DFT-HSE06 gives tetragonal bismuthyl bromide a calculated minimum direct energy gap of 3.34 eV. When it is measured, the smallest direct gap is 3.0 eV (293 K, optical absorption).
PET-MAD, harmonic (on a structure that the potential relaxed and DFT didn't) predicts that F$_{4}$IO$_{2}$Sb in C2, #5 (element: I) has a lowest Γ-point optical phonon frequency from a machine-learned potential (negative if imaginary) of 29 1/cm, a MLIP highest zone-center phonon frequency without the non-analytical correction of 749 1/cm, a lowest cell-doubling zone-boundary phonon frequency (MLIP, imaginary modes shown as negative) of 19 1/cm, a largest imaginary phonon frequency from a machine-learning potential (given as negative, 0 if none) of -18 1/cm and an upper limit of the phonon spectrum predicted by an ML potential of 754 1/cm.